Calculated properties

## Ca5Ga4Sn in P4/mmm
MACE-MPA-0 (machine-learned potential) results
formation energy per atom: -0.49 eV per atom